Task: estimate the DFT-r2SCAN result for Ba3 In1 Rh1 (Pm).
Answer: ħω_p 1.54 eV, vF,rms 2.17 ×10⁵ m/s, product of resistivity and mean free path 49.3 ×10⁻¹⁶ Ω m², lowest Drude plasma frequency 1.31 eV, maximum plasma frequency 1.66 eV and electrical resistivity times electron mean free path (ρ·λ) for transport along the best axis 43.1 ×10⁻¹⁶ Ω m²

Task: estimate the r2SCAN+rVV10 result for Bi1 Ge1 Sr1 (Cmcm).
Answer: ħω_p 3.73 eV, vF,rms 6.39 ×10⁵ m/s, product of resistivity and mean free path 24.1 ×10⁻¹⁶ Ω m², lowest Drude plasma frequency 2.69 eV, maximum plasma frequency 4.49 eV and electrical resistivity times electron mean free path (ρ·λ) for transport along the best axis 16.7 ×10⁻¹⁶ Ω m²

Q: What does DFT-r2SCAN give for Ga2 Pt9 Zn1 (P4/mmm)?
A: The ħω_p is 4.80 eV, the vF,rms is 4.22 ×10⁵ m/s, the product of resistivity and mean free path is 9.78 ×10⁻¹⁶ Ω m², the lowest Drude plasma frequency is 4.44 eV, the maximum plasma frequency is 4.98 eV and the electrical resistivity times electron mean free path (ρ·λ) for transport along the best axis is 9.10 ×10⁻¹⁶ Ω m².

Q: What does DFT-r2SCAN give for CuNi2Te4 (Fd-3m)?
A: The ħω_p is 3.50 eV, the vF,rms is 4.67 ×10⁵ m/s and the product of resistivity and mean free path is 19.7 ×10⁻¹⁶ Ω m².

Q: What does r2SCAN+rVV10 give for BaPt2Bi2 (I4/mmm)?
A: The ħω_p is 4.67 eV, the vF,rms is 6.94 ×10⁵ m/s, the product of resistivity and mean free path is 16.9 ×10⁻¹⁶ Ω m², the lowest Drude plasma frequency is 3.17 eV, the maximum plasma frequency is 5.26 eV and the electrical resistivity times electron mean free path (ρ·λ) for transport along the best axis is 13.5 ×10⁻¹⁶ Ω m².

Task: estimate the r2SCAN+U result for Ca2 Co1 Ni1 O6 (I4/m).
Answer: ħω_p 2.40 eV, vF,rms 3.62 ×10⁵ m/s, product of resistivity and mean free path 34.0 ×10⁻¹⁶ Ω m², lowest Drude plasma frequency 1.72 eV, maximum plasma frequency 3.37 eV and electrical resistivity times electron mean free path (ρ·λ) for transport along the best axis 20.7 ×10⁻¹⁶ Ω m²

Task: estimate the DFT-r2SCAN result for Au3 Nb2 Pd4 (C2/m).
Answer: ħω_p 2.58 eV, vF,rms 3.50 ×10⁵ m/s, product of resistivity and mean free path 27.8 ×10⁻¹⁶ Ω m², lowest Drude plasma frequency 2.12 eV, maximum plasma frequency 3.04 eV and electrical resistivity times electron mean free path (ρ·λ) for transport along the best axis 20.2 ×10⁻¹⁶ Ω m²

Q: What does DFT-r2SCAN give for MgAu3In5 (C2/c)?
A: The ħω_p is 5.92 eV, the vF,rms is 10.0 ×10⁵ m/s, the product of resistivity and mean free path is 14.9 ×10⁻¹⁶ Ω m², the lowest Drude plasma frequency is 5.81 eV, the maximum plasma frequency is 6.14 eV and the electrical resistivity times electron mean free path (ρ·λ) for transport along the best axis is 14.3 ×10⁻¹⁶ Ω m².

Task: estimate the DFT-r2SCAN result for Ga1 Pt2 Ta1 (P4/mmm).
Answer: ħω_p 5.89 eV, vF,rms 5.27 ×10⁵ m/s, product of resistivity and mean free path 8.52 ×10⁻¹⁶ Ω m², lowest Drude plasma frequency 5.86 eV, maximum plasma frequency 5.90 eV and electrical resistivity times electron mean free path (ρ·λ) for transport along the best axis 8.16 ×10⁻¹⁶ Ω m²

Task: estimate the DFT-r2SCAN result for Fe2 Ta3 (P4/mmm).
Answer: ħω_p 4.26 eV, vF,rms 4.12 ×10⁵ m/s, product of resistivity and mean free path 11.9 ×10⁻¹⁶ Ω m², lowest Drude plasma frequency 2.78 eV, maximum plasma frequency 4.83 eV and electrical resistivity times electron mean free path (ρ·λ) for transport along the best axis 9.34 ×10⁻¹⁶ Ω m²

Task: estimate the DFT-r2SCAN result for Ga1 Ni1 S2 (P-4m2).
Answer: ħω_p 1.38 eV, vF,rms 2.37 ×10⁵ m/s, product of resistivity and mean free path 66.6 ×10⁻¹⁶ Ω m², lowest Drude plasma frequency 0.71 eV, maximum plasma frequency 1.61 eV and electrical resistivity times electron mean free path (ρ·λ) for transport along the best axis 49.8 ×10⁻¹⁶ Ω m²

Task: estimate the DFT-r2SCAN result for Al3 Cu2 Ir1 Y3 (P-62m).
Answer: ħω_p 3.86 eV, vF,rms 3.48 ×10⁵ m/s, product of resistivity and mean free path 12.9 ×10⁻¹⁶ Ω m², lowest Drude plasma frequency 3.53 eV, maximum plasma frequency 4.44 eV and electrical resistivity times electron mean free path (ρ·λ) for transport along the best axis 10.2 ×10⁻¹⁶ Ω m²